Computed values

DFT (PBE) run on BiSbSe3, Mn-for-Bi substitution in a sheet, 25% Mn doping (remark: doubtful) finished: work function = 5.34 eV
DFT (PBEsol) run on PtNiSi2(010) surface (Pmc2_1), t_film = 11.7 Å finished: work function = 4.68 eV
DFT (r2SCAN) run on ε-FeSi (P213), (001) surface, 15.6 Å film (remark: doubtful) finished: work function = 4.59 eV
DFT (PBE) run on ZrTi2O (Cmmm), (100) surface, 9.3 Å film finished: work function = 3.83 eV
DFT-LDA run on orthorhombic lanthanum rhodate(100) surface, t_film = 8.6 Å finished: work function = 4.43 eV
PW91 run on C49 HfSi2 (Cmcm), (001) surface, 5.5 Å film finished: work function = 4.16 eV [experiment: HfSi2 (Cmcm): work function 4.51 eV (298 K)]
DFT (r2SCAN) run on B1 yttrium antimonide(110) surface, t_film = 10.8 Å finished: work function = 4.06 eV
DFT (PBEsol) run on BaMgGe (P4/nmm), (100) surface, 11.6 Å film finished: work function = 2.99 eV
DFT (PBE) run on YPtGa3(100) surface (I-4m2), t_film = 8.1 Å finished: work function = 4.19 eV
DFT (PBEsol) run on AgAl3 (R-3m), (010) surface, 5.8 Å film finished: work function = 4.22 eV
DFT (PBE) run on Tl2WCl6(111) surface (Fm-3m), t_film = 11.6 Å finished: work function = 4.47 eV
DFT (r2SCAN) run on MgPb(10-10) surface (R-3m), t_film = 9.3 Å finished: work function = 3.75 eV